Computed values

(001) tetragonal K$_{2}$Ba$_{2}$Ta$_{3}$O$_{10}$ surface (space group I4/mmm, #139) by r2SCAN meta-GGA → work function φ 2.1 eV